[HSE06] diamond cubic silicon, Pt(Si)–Sn(Si) center, charge -1, spin 1/2, about C1 symmetry, nucleus: Si with 4 Si at 2.36 Å, 5.9 Å from the atom with the most spin, mean of 2 alike (remark: sensitive to the k-mesh; rough, as it's sensitive to the k-mesh; the isotropic part lacks core polarization): isotropic ²⁹Si hyperfine coupling a = -32.4 MHz, axial ²⁹Si hyperfine coupling b (A∥ = a + 2b) = -3.87 MHz
[rev-vdW-DF2] clean RuAl(110), ordered monolayer of the sulfonic acid C6H6O3S (R-SO3H → RSO3* + ½ H2, R = phenyl), 3.19 molecules per nm², 2 per cell (remark: this kind of calculation missed its lab check; r2SCAN+rVV10's magnetism here may be an artefact; a ring has leant over, and binds through its carbons): monolayer thickness (from the uncoated surface's top atom to the molecules', not counting H) = 5.6 Å
[r2SCAN+rVV10//rev-vdW-DF2] reaction Ni(iPr-dad)2(g) + 3/4 [AlH(CH3)2]2(g) → NiAl(s) + 1/2 Al(CH3)3(g) + 4 CH3CH(CH3)NCH2(g) + 1/2 CH3CCH(g), iPr-dad: 1,4-diisopropyl-1,4-diazabutadiene (remark: this method missed its lab check, putting depositions too far uphill): electronic reaction energy = 1.74 eV, reaction free energy with each gas at 1 bar (200 °C) = -1.17 eV, reaction free energy with each gas at 1 bar (300 °C) = -1.75 eV, reaction free energy with each gas at 1 bar (400 °C) = -2.32 eV
[PBEsol on HSE06 geometries] beta-gallia [#12], Re(Ga) defect, charge +3, spin 1/2, on the Ga site with 6 O at a mean 2.00 Å, about Cs symmetry, nucleus: Ga with 4 O at 1.81 to 1.92 Å, 3.42 Å from the atom with the most spin, mean of 2 alike: quadrupole coupling eQVzz/h of ⁶⁹Ga = 34.9 MHz, net spin on the atom (in its Voronoi cell) = 0.009 electrons
[optB88-vdW//rev-vdW-DF2] the reaction Hf(MeCp)* → Hf(cyclo[C(CH2)CHCHCHCH])* + H* on Hf/N-terminated HfN(100) (remark: this method puts whole depositions too far uphill): reaction energy (each species adsorbed separately) = -0.42 eV
[r2SCAN ΔSCF on r2SCAN+rVV10 geometries] (0001)-oriented wurtzite-phase ZnO, surface-hydroxylated to 5.6 bridging OH groups/nm², surface Zn atom (bonded to 3 O, and to O of the adsorbate; 1.5 Å below the adsorbate-free surface's top heavy atom) beside the adsorbed product of the step O-Sn(iPr)(NMe2)2* + H2O → O-Sn(iPr)(NMe2)(OH)* + HNMe2 (earlier: Sn(iPr)(NMe2)3 binds at O-H and loses NMe2 as HNMe2), coverage 0.92 per nm² (remark: its lab check passed, but had no case like this; the slab has an unscreened polarization field; the slab's own field lowers the top's lines by roughly 0.2 eV against the substrate's; its calibration, in a metal, may not carry over; the product may have lower forms): core-level Zn 2p3/2 binding energy (from the vacuum level of the adsorbate-free surface, calibrated to one measured line) = 1023.99 eV
[TASK] W on Ga's site with added H near the interface of amorphous Al2O3 on β-Ga2O3(-201), 0.3 Å into the β-Ga2O3 from interface 1 (remark: one site in one model; the passivant doesn't stay bonded at the defect; not checked against measurements): transition level above valence band of β-Ga2O3 (+4/+3) = 1.84 eV, transition level above valence band of β-Ga2O3 (+3/+1) = 2.46 eV
[BEEF-vdW + harmonic transition-state theory on rescaled rev-vdW-DF2 geometries and vibrations] outward diffusion of N at the ferromagnetic Ni(111) surface, the most weakly bound atom of an adsorbed layer of 4.2 N atoms/nm² (2 per cell), with the others left on the surface, from its most stable site 2.15 to 4.3 Å deep to that up to 2.15 Å deep (remark: not checked against measurements): log10 of the rate constant in s⁻¹ (200 °C) = -3.8, log10 of the rate constant in s⁻¹ (300 °C) = -0.9, log10 of the rate constant in s⁻¹ (400 °C) = 1.2
[r2SCAN] amorphous oxide with a metal composition of In:Ga:Zn = 5:1:3, O atom (of those within 4 Å) whose 1s level changes most at an O vacancy (charge +2) (remark: such values missed their lab check; a learned potential made the glass; some sites aren't minima in HSE06; some sites include a lasting rearrangement of the glass): size of the quadrupole coupling C_Q of ¹⁷O (mean over 27 sites) = 3.25 MHz, size of the quadrupole coupling C_Q of ¹⁷O (lowest of 27 sites) = 1.44 MHz, size of the quadrupole coupling C_Q of ¹⁷O (highest of 27 sites) = 6.07 MHz, scatter (1σ) of the size of the quadrupole coupling C_Q of ¹⁷O (over 27 sites) = 1.42 MHz, size of the quadrupole coupling C_Q of ¹⁷O (mean over the 6 sites where it's bonded to 2 In and 2 Zn) = 2.50 MHz, size of the quadrupole coupling C_Q of ¹⁷O (mean over the 5 sites where it's bonded to 3 In and 1 Zn) = 2.03 MHz
[PBEsol ΔSCF on r2SCAN geometries] zinc-blende GaP [F-43m], vacancy of P next to interstitial H, charge +2, atom: Ga with 1 H at 1.63 Å and 3 P at 2.36 Å, 1.6 Å from the defect (remark: such values missed their lab check, which had only other elements; one k-point can split like atoms by about 0.3 eV): core-level Ga 2p binding-energy shift (relative to the perfect crystal) = 0.45 eV
[r2SCAN] tetragonal P42/nmc ZrO2 with Al and Ta substituting 6.25% and 6.25% of the cations, respectively, clamped to the polar phase's (001) plane at +2% biaxial strain, in its own lowest orientation, one quasi-random Zr28Al2Ta2O64 cell (remark: the same calculation in r2SCAN+rVV10 missed its lab check; the tetragonal cell is distorted, and is tetragonal only on average): energy relative to the monoclinic film = 62.3 meV per formula unit
[PBEsol] single Ru_ad on Ru-substituted Cu(111) (top-layer Ru atomic fraction 0.25) (remark: the adatom is metastable, as it's lower once it enters or rearranges the surface; functionals disagree on its spin; the added element's arrangement is assumed): distance to the nearest Ru atom (at its lowest site) = 2.17 Å, height above the clean surface's outermost atom (at its lowest site) = 1.76 Å, Bader charge (at its lowest site) = 0.03 e, magnitude of its Hirshfeld spin moment (at its lowest site) = 0.00 μB
[r2SCAN+rVV10] bare Pt(111) slab, surface Pt atom (bonded to 9 Pt, and to C and Co of the adsorbate; 0.2 Å above the adsorbate-free surface's top heavy atom) beside the adsorbed product of the step Co(C5H5)(CO)* → Co(C5H5)* + CO* (earlier: CoCp(CO)2 dissociates at its bond to CO), coverage 0.94 per nm² (remark: the program warned about the relaxation's electronic state; the product may have lower forms): shortest bond length Pt-Pt = 2.74 Å, longest bond length Pt-Pt = 2.92 Å, bond length Pt-C (to the adsorbate) = 2.13 Å, bond length Pt-Co (to the adsorbate) = 2.54 Å
[r2SCAN+rVV10//rev-vdW-DF2] adsorbed CH3O on Ir(111) (cyclopentadienyl precoverage 1.9 nm⁻²), 1.61 nm² cell (remark: the same calculation in rev-vdW-DF2 missed its lab check on clean surfaces; the layer has a lower arrangement that the search missed; the clean surface's cell may differ in width): change in adsorption energy from the clean surface (positive if weaker) = -0.02 eV
[HISS] O monovacancy close to the am-SiO2/beta-Ga2O3(-201) heterointerface, 1.7 Å into the β-Ga2O3 from interface 1, at a site bonded to 3 Ga (remark: one site in one model; a nearby site is lower; a lower state of another sort isn't counted; not converged with the cell's size; the same calculation in HSE06 missed its lab check): effective correlation energy U (charge +1) = -0.05 eV
[PBEsol ΔSCF on r2SCAN+rVV10 geometries] bare W(110), surface W atom (bonded to 10 W, and to N of the adsorbate; 0.1 Å above the adsorbate-free surface's top heavy atom) beside intact adsorbed SiMe3(NEt2), coverage 0.88 per nm² (remark: its lab check passed, but had no case like this): core-level W 4f7/2 binding energy (from the Fermi level, calibrated to one measured line) = 31.30 eV, core-level W 4f7/2 binding-energy shift (relative to the substrate's own line) = -0.10 eV